[LAK on r2SCAN geometries] Ga2O3 in the amorphous state, H atom (neighbours Ga at 1.60 Å (which has 4 O); nearest O at 2.52 and 2.60 Å) at interstitial H (charge -1; as H on metal; nearest metals Ga at 1.6 Å, Ga at 2.3 Å, Ga at 3.0 Å, Ga at 3.1 Å and Ga at 3.2 Å) (remark: such values missed their lab check, which had only other elements; a learned potential made the glass; usually not the lowest form at this charge): C_Q (e²qQ/h) of ²H = 0.075 MHz, asymmetry parameter η of the electric field gradient tensor = 0.09
[r2SCAN+rVV10//rev-vdW-DF2] the reaction CoCl2* → CoCl* + Cl* on Co/Si-terminated CoSi(100) precovered with 13.7 Si per nm², 1.17 nm² cell (remark: the same calculation in rev-vdW-DF2 missed its lab check on clean surfaces' barriers; it may split as it lands; the saddle has no imaginary mode on a rigid slab; the slab's lower magnetic state isn't used): ETS − EIS, with the adsorbed reactant as initial state = 0.20 eV
[r2SCAN ΔSCF] amorphous multicomponent oxide with In, Ga and Zn cations in a mole ratio of 5:1:6, In atom (with a share of the trapped electrons; neighbours O at 2.14, 2.27, 2.34 and 2.42 Å; nearest metal Zn at 2.84 Å; 1.57 Å from the defect) at an O vacancy with one H 2.5 Å away (charge -1; as H on metal; the missing O was bonded to 2 In and 2 Zn; the metals nearest to the vacant site are In at 1.6 Å, In at 1.9 Å, In at 2.5 Å, Zn at 2.5 Å and Zn at 2.8 Å) (remark: not checked against measurements; a learned potential made the glass; it may ionize in a larger cell; metals trap two of the electrons, and in HSE06 such forms are almost never as stable as charge +1; includes a lasting rearrangement of the glass; without the cell's charged background, about 0.2 eV higher per unit of positive charge): In 3d core-level shift (CLS) from the mean In binding energy in the pristine film = -0.05 eV
[harmonic transition-state theory on RPBE//rev-vdW-DF2] RhF6* → RhF5* + F* on Rh(111) precovered with 9.9 O/nm², 1.01 nm² surface supercell (remark: the barrier may be too high, as the path starts above the reactants' lowest state; the layer rearranges into a higher form than its reference, and a lower one may exist; the search may have missed a lower arrangement of the layer; any barrier to entering the layer is left out; no saddle was found on the path; may be too fast, as any rise to the separated fragments isn't counted): log₁₀ of the reaction probability per gas-surface collision at 300 °C, without blocking by the layer = -7.0
[DFT (r2SCAN)] amorphous In-Ga oxide (In:Ga = 1:2), In atom (bonded to 5 O at 2.07 to 2.40 Å), defect-free, quenched sample 7 (remark: such values missed their lab check, which had only other elements; a learned potential made the glass): ¹¹⁵In quadrupole coupling C_Q (eQV_zz/h) = -318 MHz, asymmetry parameter η of the electric field gradient tensor = 0.47
[r2SCAN ΔSCF on r2SCAN+rVV10 geometries] F-terminated m-HfO2(-111) (18.3 F nm⁻²), C atom (bonded to 2 F and C; one of 2 alike) of intact adsorbed hexafluorobutadiene, at a coverage of 0.76/nm² (remark: not checked against measurements; the surface is metastable, as it has a lower form): ΔEB(C 1s) relative to C coordinated by 2 F and one C in C4F6 gas = -0.46 eV, initial-state C 1s binding energy shift with respect to C bound to 2 F and another C in gaseous C4F6 = 0.42 eV, C 1s final-state shift vs. C with 2 F and one C as nearest neighbors in C4F6 vapor = -0.88 eV
[RPBE//r2SCAN+rVV10] amorphous Al2O3 with 7.2 OH groups per square nanometer, reaction O-H* + Si2Cl6 → O-Si(SiCl3)Cl2* + HCl (first ligand exchange; SiCl3 = trichlorosilyl), surface cell area 1.11 nm² (remark: not checked against measurements; one patch of a glass that a learned potential made; other bonds change too): ΔE_ads before reaction (negative if bound) = 0.54 eV, reaction energy with both reactants and products at infinite separation = 0.04 eV, pre-desorption reaction energy, from separated reactants to adsorbed products = 0.03 eV, desorption energy of the gaseous product = 0.01 eV
[r2SCAN-D4/SMD//B3LYP-D4 with 12 explicit outer waters] reaction [ReO3(OH)(H2O)] + C2H4O2 ⇌ [ReO3(C2H4O2)(OH)] + H2O in aqueous solution, ligand, in any protonation state: acetate (remark: not checked against measurements, and ωB97M-V/SMD's mean absolute error on binding constants is 2.5 log units; a species may have a lower form): log10(Keq) at T = 25 °C = -2.8
[DFT (r2SCAN)] polar orthorhombic (Pca21) HfO2 with Ba on 6.25% of the cation sites and compensating vacancies on 3.12% of the O sites, (111) film at -2% biaxial strain, one quasi-random Hf30Ba2O62 cell, uniform polarization reversal with oxygen crossing the cation planes, through Pbcm (remark: not checked against measurements): polarisation switching barrier = 130.4 meV per formula unit, energy of the switched state relative to the initial state, with the dopant sites unchanged = -3.4 meV per formula unit, Psp (half the switching charge along c) = 61.0 μC/cm²
[r2SCAN+rVV10//rev-vdW-DF2] reaction MoH2Cp2(g) + 4 SiCl4(g) + 4 H2(g) → MoSi2(s) + 2 cyclo[CH(SiCl3)CHCHCHCH](g) + 10 HCl(g) (remark: this method missed its lab check, putting depositions too far uphill): electronic energy of reaction = 6.44 eV, free energy of reaction, ΔGr, at 200 °C and a partial pressure of 1 bar for each gas = 3.96 eV, free energy of reaction, ΔGr, at 300 °C and a partial pressure of 1 bar for each gas = 3.44 eV, free energy of reaction, ΔGr, at 400 °C and a partial pressure of 1 bar for each gas = 2.93 eV
[DFT (r2SCAN)] diamond cubic Si in Fd-3m, Sn on Si's site next to Te on Si's site, net spin 0 μB at charge +2 and 1 μB at charge +1 (remark: depends on the cell's size; such barriers missed their lab check, and real ones can be far lower): classical hole trapping barrier from configuration-coordinate potential energy curves, defect charge +1 before capture = 0.77 eV, Eb (Marcus), hole capture, q = +1 = 1.49 eV
[DFT (r2SCAN)] amorphous In2O3, O atom (bonded to 4 In; 3.82 Å from the defect) at interstitial H (charge -1; as a hydroxyl; nearest metals In at 2.6 Å, In at 2.7 Å, In at 2.7 Å, In at 2.7 Å and In at 2.9 Å) (remark: not checked against measurements; a learned potential made the glass; it may ionize in a larger cell; metals trap two of the electrons, and in HSE06 such forms are almost never as stable as charge +1; without the cell's charged background, about 0.2 eV higher per unit of positive charge; with the core hole its sign may differ): O 1s binding energy shift in the initial-state approximation, relative to the O mean in the pristine film = -0.18 eV, initial-state oxygen 1s core-electron binding energy minus that of the same atom without the defect = 0.10 eV
[DFT (r2SCAN)] polar orthorhombic (Pca21) HfO2 with Sc on 6.25% of the cation sites and compensating vacancies on 1.56% of the O sites, (001) film at +3% biaxial strain, one quasi-random Hf30Sc2O63 cell, uniform polarization reversal through the tetragonal structure (remark: not checked against measurements; the tetragonal structure is no minimum here, so the path may pass by others): energy of the switched state relative to the initial state, with the dopant sites unchanged = 7.3 meV per formula unit, Psp (half the switching charge along c) = 35.2 μC/cm²
[HSE06 on r2SCAN geometries] amorphous oxide of Ga and Zn in the atomic ratio 5:1, O atom (bonded to 2 Ga and 1 Zn at 1.82 to 1.98 Å), defect-free, melt-quenched sample 8 (remark: such values missed their lab check; a learned potential made the glass): electric quadrupole coupling constant C_Q of the O-17 nucleus = 4.90 MHz
[r2SCAN on HSE06 geometries] bixbyite yttrium(III) oxide, nickel on the yttrium site, charge 0, spin 1/2, on the Y site with 6 O at a mean 2.28 Å, about Ci symmetry, nucleus: O with 1 Ni at 2.00 Å and 3 Y at 2.32 to 2.37 Å, 2.0 Å from the atom with the most spin, mean of 2 alike: CQ(¹⁷O) = -5.96 MHz, site spin magnetisation (Voronoi-cell integration) = -0.044 electrons
[rev-vdW-DF2] amorphous InGaZnO4 slab bearing 6.9 OH per square nanometer of surface, band of the wag of CH2 bonded to C and N (mixed with the umbrella of CH3 bonded to C; 2 modes per cell) at the reacting site before the step O-SiH2(NEt2)* + H2O → O-SiH2(OH)* + HNEt2 (earlier: SiH2(NEt2)2 binds at O-H and loses NEt2 as HNEt2), 1.2 nm² supercell (remark: such values missed their lab check in r2SCAN+rVV10; one small patch, and a learned potential made the glass): mean harmonic wavenumber weighted by IR intensity = 1358 cm^-1
[HSE06 on r2SCAN geometries] amorphous oxide of In and Ga in the atomic ratio 2:1, In atom (bonded to 6 O; 3.17 Å from the defect) at interstitial H (charge -1; as H on metal; nearest metals In at 1.9 Å, In at 2.3 Å, Ga at 3.0 Å, Ga at 3.1 Å and In at 3.2 Å) (remark: such values missed their lab check, which had only other elements; a learned potential made the glass; usually not the lowest form at this charge): ¹¹⁵In quadrupole coupling C_Q (eQV_zz/h) = 217 MHz
[DFT (LDA)] monolayer MgCl2 on monolayer ZrS2 in antiparallel AbC AcB stacking, sites labeled bottom to top, uppercase for anions and lowercase for cations, strained to the same lattice parameter (remark: not checked against measurements): perpendicular distance between facing atomic planes of neighbouring layers = 2.912 Å, potential step (top vacuum minus bottom vacuum) = 122.2 mV, interlayer shear phonon frequency with the layers treated as rigid = 21.3 cm^-1, rigid-layer breathing mode frequency = 43.4 cm^-1
[harmonic transition-state theory on RPBE//rev-vdW-DF2] the reaction Ru(CH3C(O)CHC(CH2)O)* → Ru* + CH3C(O)CHC(CH2)O* on Al/Ru-terminated RuAl(110) (remark: the saddle has no imaginary mode on a rigid slab): base-10 logarithm of the forward reaction rate constant in s⁻¹ at 200 °C = 4.6, base-10 logarithm of the forward reaction rate constant in s⁻¹ at 300 °C = 6.1, base-10 logarithm of the forward reaction rate constant in s⁻¹ at 400 °C = 7.2, lg(k_rev/s⁻¹) at 300 °C, site-normalised, unit coverages = 9.2
[DFT (r2SCAN)] silicon dangling bond with two Si neighbors and one O neighbor, near the interface between Si(001) and HfO2, 0.4 Å into the Si from interface 1, the upper (001) face of Si against HfO2, total charge 0, reaction: Si-F + H2O → Si-OH + HF (remark: one path at one site in one model; an end point may not be fully relaxed; more than one step, with one saddle converged; not checked against measurements): energy of the activated complex (ref. charge-neutral passivated site alone and free H2O) = 0.65 eV
[r2SCAN+rVV10 on rescaled rev-vdW-DF2 geometries] N adatom on Cu(110), most favorable site, 1.8 N atoms nm⁻² (remark: the same calculation in rev-vdW-DF2 missed its lab check on pure metals): adsorption energy for NH3(g) + * → N* + 3/2 H2(g) (negative if exothermic) = 1.76 eV
[r2SCAN+rVV10] 3R-molybdenum(IV) sulfide, strontium on the molybdenum site (remark: the spin is unsure; this charge state isn't settled): on-site magnetic moment of Sr in the 0 charge state, integrated over the PAW sphere = 0.07 Bohr magnetons
[HSE06 on r2SCAN geometries] amorphous In-Ga-Zn oxide (In:Ga:Zn = 10:1:1), In atom (with a share of the trapped electrons; neighbours O at 2.07, 2.09 and 2.20 Å; nearest metal In at 2.86 Å; 1.93 Å from the defect) at an O vacancy (charge 0; the missing O was bonded to 4 In; nearest metals In at 1.5 Å, In at 1.9 Å, In at 2.4 Å, In at 2.6 Å and In at 3.7 Å) (remark: such values missed their lab check, which had only other elements; a learned potential made the glass; includes a lasting rearrangement of the glass): ¹¹⁵In quadrupole coupling C_Q (eQV_zz/h) = 257 MHz, asymmetry parameter η of the electric field gradient tensor = 0.81
[DFT (r2SCAN)] Ba,W:Hf0.5Zr0.5O2, orthorhombic Pbcn, 3.12% Ba + 3.12% W on cation sites, zero stress, one Hf15Zr15BaWO64 special quasirandom structure (SQS) (remark: not checked against measurements): ΔE vs. Pca2_1 = 9.9 meV per formula unit
[PBEsol on r2SCAN geometries] an extra Ga atom in amorphous Ta40W35Si25, relaxed from the largest voids, mean over sites (remark: the same calculation in r2SCAN missed its lab check; a learned potential made the glass; other atoms move most in some hops; some hops don't start from their lowest state; an estimate, as the glass settled further at some sites; the glass settled further at some sites; single hops understate the barrier to diffusion): saddle-point energy of the lowest-barrier hop relative to bulk Ga = 1.78 eV
[HSE06 on r2SCAN geometries] amorphous multicomponent oxide with In, Ga and Zn cations in a mole ratio of 1:4:1, H atom (neighbours Ga at 1.60 Å (which has 4 O); nearest O at 2.68 and 2.69 Å) at an O vacancy holding one H (charge +1; as H on metal; the missing O was bonded to 2 Ga; nearest metals Ga at 1.8 Å, Ga at 2.4 Å, Zn at 2.7 Å, Ga at 2.9 Å and Zn at 3.0 Å) (remark: such values missed their lab check, which had only other elements; a learned potential made the glass): C_Q (e²qQ/h) of ²H = 0.067 MHz, asymmetry parameter η of the electric field gradient tensor = 0.08
[DFT (r2SCAN)] amorphous In-Ga-Zn oxide (In:Ga:Zn = 2:1:2), O atom (bonded to 2 In and 1 Ga; 3.34 Å from the defect) at an O vacancy holding two H (charge 0; as two H on metals; the missing O was bonded to 3 In and 1 Zn; nearest metals In at 2.0 Å, Zn at 2.1 Å, In at 2.2 Å, In at 2.3 Å and Zn at 3.6 Å) (remark: not checked against measurements; a learned potential made the glass; with the core hole its sign may differ): O 1s binding energy shift in the initial-state approximation, relative to the O mean in the pristine film = -0.03 eV, initial-state oxygen 1s core-electron binding energy minus that of the same atom without the defect = -0.10 eV
[rev-vdW-DF2//r2SCAN+rVV10] β-Si3N4(0001) (NH2: 6.0 nm⁻², NH: 6.0 nm⁻²), etch step (*N)2(*NH)SiF + HF(g) → (*N)2SiF2···*NH2 (HF adding across the Si-N back bond (to *NH); biaxially strained by -4%), 1.38 nm² supercell (remark: not checked against measurements): energy of adsorption before reaction (negative = favourable) = -0.83 eV
[DFT (r2SCAN)] alpha-quartz SiO2 in P3221, S on O's site next to interstitial Na, in its lowest form at each charge (remark: not checked against measurements): Ω_rel at q = 0 = 42.0 Å3
[r2SCAN+rVV10] a 2-atom Zn cluster on bare wurtzite ZnO(10-10), lowest heaped or upright form: minimum Zn-Zn interatomic distance in the cluster = 2.57 Å, distance to the nearest surface O atom = 2.00 Å, total Bader charge of the cluster = 0.40 e, Hirshfeld net spin population N↑ − N↓ of the cluster = 0.0 Bohr magnetons, E_adh, frozen free-cluster reference (positive = bound) = 1.53 eV
[r2SCAN-D4//rev-vdW-DF2] solid Os2(C5H4Me)2(CO)4, molecular crystal, space group P21/c, 2 formula units per primitive cell, hypothetical packing copied from the Ru analogue (remark: the same calculation in rev-vdW-DF2 missed its lab check on differences between like compounds; melting and decomposition are ignored; this method overstates metal-organics' vapor pressures, on average over tenfold): log10(p_vap/Pa) at 25 °C = -5.9, log10(p_vap/Pa) at 175 °C = 1.6, log10(p_vap/Pa) at 225 °C = 3.1, log10(p_vap/Pa) at 275 °C = 4.4, solid–vapour equilibrium temperature at 1 Torr = 463 K
[HSE06 on r2SCAN geometries] amorphous multicomponent oxide with In, Ga and Zn cations in a mole ratio of 1:2:1, O atom (bonded to 2 Ga and 2 Zn; 3.38 Å from the defect) at an O vacancy holding two H (charge +2; as one H on metal and a hydroxyl; the missing O was bonded to 2 Ga and 1 Zn; nearest metals Ga at 1.7 Å, Zn at 2.1 Å, Ga at 2.9 Å, Ga at 3.1 Å and Zn at 3.3 Å) (remark: such values missed their lab check; a learned potential made the glass; includes a lasting rearrangement of the glass): electric quadrupole coupling constant C_Q of the O-17 nucleus = 2.33 MHz